First-principles data

r2SCAN meta-GGA gives YHf<sub>4</sub>S<sub>8</sub> (yttrium hafnium sulfide) [No. 166] an intensity reflection coefficient at 450 nm of 28 %, an intensity reflection coefficient at 550 nm of 21 %, an intensity reflection coefficient at 633 nm of 14 % and an intensity reflection coefficient at 650 nm of 12 %. r2SCAN meta-GGA predicts that the Ba-Pd-Ga-Sn compound BaPd<sub>2</sub>GaSn [No. 129] has an intensity reflection coefficient at 450 nm of 42 %, an intensity reflection coefficient at 550 nm of 62 %, an intensity reflection coefficient at 633 nm of 66 % and an intensity reflection coefficient at 650 nm of 67 %. r2SCAN meta-GGA predicts that the Au-Zn compound Au<sub>3</sub>Zn<sub>5</sub> [No. 12] has an intensity reflection coefficient at 450 nm of 77 %, an intensity reflection coefficient at 550 nm of 77 %, an intensity reflection coefficient at 633 nm of 76 % and an intensity reflection coefficient at 650 nm of 75 %. r2SCAN meta-GGA predicts that the Ca-Fe-Al compound CaFe<sub>2</sub>Al [No. 51] has an intensity reflection coefficient at 450 nm of 49 %, an intensity reflection coefficient at 550 nm of 53 %, an intensity reflection coefficient at 633 nm of 56 % and an intensity reflection coefficient at 650 nm of 55 %. r2SCAN meta-GGA predicts that the Sc-Rh-Sn compound Sc<sub>5</sub>Rh<sub>6</sub>Sn [No. 65] has an intensity reflection coefficient at 450 nm of 32 %, an intensity reflection coefficient at 550 nm of 43 %, an intensity reflection coefficient at 633 nm of 50 % and an intensity reflection coefficient at 650 nm of 52 %. r2SCAN meta-GGA gives the Sc-Mn-In compound Sc<sub>2</sub>MnIn [No. 123] an intensity reflection coefficient at 450 nm of 43 %, an intensity reflection coefficient at 550 nm of 47 %, an intensity reflection coefficient at 633 nm of 43 % and an intensity reflection coefficient at 650 nm of 43 %. r2SCAN meta-GGA gives the Y-Sc-Al compound YScAl<sub>6</sub> [No. 187] an intensity reflection coefficient at 450 nm of 61 %, an intensity reflection coefficient at 550 nm of 58 %, an intensity reflection coefficient at 633 nm of 59 % and an intensity reflection coefficient at 650 nm of 59 %. r2SCAN meta-GGA gives the Ca-In-Al compound CaInAl [No. 187] an intensity reflection coefficient at 450 nm of 51 %, an intensity reflection coefficient at 550 nm of 63 %, an intensity reflection coefficient at 633 nm of 68 % and an intensity reflection coefficient at 650 nm of 68 %. r2SCAN meta-GGA predicts that Sr<sub>2</sub>Rh<sub>3</sub>Sb<sub>2</sub> (strontium rhodium antimonide) [No. 12] has an intensity reflection coefficient at 450 nm of 41 %, an intensity reflection coefficient at 550 nm of 47 %, an intensity reflection coefficient at 633 nm of 46 % and an intensity reflection coefficient at 650 nm of 47 %. r2SCAN meta-GGA gives the V-W compound V<sub>5</sub>W<sub>3</sub> [No. 65] an intensity reflection coefficient at 450 nm of 53 %, an intensity reflection coefficient at 550 nm of 56 %, an intensity reflection coefficient at 633 nm of 57 % and an intensity reflection coefficient at 650 nm of 58 %. r2SCAN meta-GGA gives the Ta-Nb-Pd compound Ta<sub>7</sub>Nb<sub>2</sub>Pd [No. 2] an intensity reflection coefficient at 450 nm of 51 %, an intensity reflection coefficient at 550 nm of 57 %, an intensity reflection coefficient at 633 nm of 64 % and an intensity reflection coefficient at 650 nm of 65 %. r2SCAN meta-GGA gives the Ba-Mg-In-Al compound BaMgInAl<sub>2</sub> [No. 44] an intensity reflection coefficient at 450 nm of 60 %, an intensity reflection coefficient at 550 nm of 55 %, an intensity reflection coefficient at 633 nm of 57 % and an intensity reflection coefficient at 650 nm of 57 %. r2SCAN meta-GGA gives the Ba-Ag-Al compound Ba<sub>2</sub>AgAl<sub>7</sub> [No. 115] an intensity reflection coefficient at 450 nm of 60 %, an intensity reflection coefficient at 550 nm of 59 %, an intensity reflection coefficient at 633 nm of 59 % and an intensity reflection coefficient at 650 nm of 58 %. r2SCAN meta-GGA gives the Ca-Ag compound Ca<sub>2</sub>Ag<sub>3</sub> [No. 166] an intensity reflection coefficient at 450 nm of 65 %, an intensity reflection coefficient at 550 nm of 71 %, an intensity reflection coefficient at 633 nm of 75 % and an intensity reflection coefficient at 650 nm of 75 %. r2SCAN meta-GGA predicts that ScRu3Al2 [Cmmm] has an intensity reflection coefficient at 450 nm of 39 %, an intensity reflection coefficient at 550 nm of 37 %, an intensity reflection coefficient at 633 nm of 44 % and an intensity reflection coefficient at 650 nm of 45 %. r2SCAN meta-GGA predicts that the Y-Pd-Ag-Ga compound Y<sub>4</sub>PdAg<sub>2</sub>Ga [No. 166] has an intensity reflection coefficient at 450 nm of 41 %, an intensity reflection coefficient at 550 nm of 39 %, an intensity reflection coefficient at 633 nm of 46 % and an intensity reflection coefficient at 650 nm of 47 %. r2SCAN meta-GGA gives the Y-Pd-Ag compound Y<sub>3</sub>Pd<sub>2</sub>Ag [No. 65] an intensity reflection coefficient at 450 nm of 31 %, an intensity reflection coefficient at 550 nm of 48 %, an intensity reflection coefficient at 633 nm of 55 % and an intensity reflection coefficient at 650 nm of 55 %. r2SCAN meta-GGA predicts that ScNiIrSi<sub>3</sub> (scandium nickel iridium silicide) [No. 139] has an intensity reflection coefficient at 450 nm of 47 %, an intensity reflection coefficient at 550 nm of 47 %, an intensity reflection coefficient at 633 nm of 46 % and an intensity reflection coefficient at 650 nm of 47 %. r2SCAN meta-GGA predicts that beta1-Mg<sub>3</sub>In has an intensity reflection coefficient at 450 nm of 85 %, an intensity reflection coefficient at 550 nm of 84 %, an intensity reflection coefficient at 633 nm of 82 % and an intensity reflection coefficient at 650 nm of 81 %. r2SCAN meta-GGA predicts that Ca<sub>2</sub>Ni<sub>3</sub>Ge (calcium nickel germanide) [No. 166] has an intensity reflection coefficient at 450 nm of 43 %, an intensity reflection coefficient at 550 nm of 54 %, an intensity reflection coefficient at 633 nm of 63 % and an intensity reflection coefficient at 650 nm of 65 %. r2SCAN meta-GGA gives YPt2Al9 [I41/amd] an intensity reflection coefficient at 450 nm of 64 %, an intensity reflection coefficient at 550 nm of 66 %, an intensity reflection coefficient at 633 nm of 66 % and an intensity reflection coefficient at 650 nm of 66 %. r2SCAN meta-GGA predicts that the Mg-Ti-Zn compound MgTiZn<sub>2</sub> [No. 123] has an intensity reflection coefficient at 450 nm of 53 %, an intensity reflection coefficient at 550 nm of 55 %, an intensity reflection coefficient at 633 nm of 51 % and an intensity reflection coefficient at 650 nm of 51 %. r2SCAN meta-GGA gives Ba2Pd8P [Amm2] an intensity reflection coefficient at 450 nm of 51 %, an intensity reflection coefficient at 550 nm of 53 %, an intensity reflection coefficient at 633 nm of 52 % and an intensity reflection coefficient at 650 nm of 53 %. r2SCAN meta-GGA gives the Ag-Au-Zn compound AgAu<sub>5</sub>Zn<sub>4</sub> [No. 123] an intensity reflection coefficient at 450 nm of 63 %, an intensity reflection coefficient at 550 nm of 74 %, an intensity reflection coefficient at 633 nm of 83 % and an intensity reflection coefficient at 650 nm of 85 %. r2SCAN meta-GGA predicts that the Ca-Y compound CaY [No. 164] has an intensity reflection coefficient at 450 nm of 58 %, an intensity reflection coefficient at 550 nm of 57 %, an intensity reflection coefficient at 633 nm of 57 % and an intensity reflection coefficient at 650 nm of 58 %. r2SCAN meta-GGA gives the Rh-Ir compound Rh<sub>5</sub>Ir<sub>7</sub> [No. 12] an intensity reflection coefficient at 450 nm of 74 %, an intensity reflection coefficient at 550 nm of 76 %, an intensity reflection coefficient at 633 nm of 79 % and an intensity reflection coefficient at 650 nm of 80 %. r2SCAN meta-GGA gives the Pt-Zn-In compound Pt<sub>6</sub>ZnIn [No. 123] an intensity reflection coefficient at 450 nm of 60 %, an intensity reflection coefficient at 550 nm of 70 %, an intensity reflection coefficient at 633 nm of 61 % and an intensity reflection coefficient at 650 nm of 60 %. r2SCAN meta-GGA predicts that VMo6 [R-3m] has an intensity reflection coefficient at 450 nm of 58 %, an intensity reflection coefficient at 550 nm of 59 %, an intensity reflection coefficient at 633 nm of 61 % and an intensity reflection coefficient at 650 nm of 61 %. r2SCAN meta-GGA gives the Ti-Ni compound Ti<sub>3</sub>Ni<sub>5</sub> [No. 123] an intensity reflection coefficient at 450 nm of 57 %, an intensity reflection coefficient at 550 nm of 52 %, an intensity reflection coefficient at 633 nm of 49 % and an intensity reflection coefficient at 650 nm of 48 %. r2SCAN meta-GGA gives Ti4CuO2 [Cmcm] an intensity reflection coefficient at 450 nm of 53 %, an intensity reflection coefficient at 550 nm of 55 %, an intensity reflection coefficient at 633 nm of 54 % and an intensity reflection coefficient at 650 nm of 55 %. r2SCAN meta-GGA predicts that the Ba-Zn-In compound Ba<sub>6</sub>Zn<sub>5</sub>In [No. 65] has an intensity reflection coefficient at 450 nm of 66 %, an intensity reflection coefficient at 550 nm of 62 %, an intensity reflection coefficient at 633 nm of 57 % and an intensity reflection coefficient at 650 nm of 56 %. r2SCAN meta-GGA predicts that LiCu<sub>3</sub>MnS<sub>4</sub> (lithium copper manganese sulfide) [No. 215] has an intensity reflection coefficient at 450 nm of 26 %, an intensity reflection coefficient at 550 nm of 19 %, an intensity reflection coefficient at 633 nm of 14 % and an intensity reflection coefficient at 650 nm of 14 %.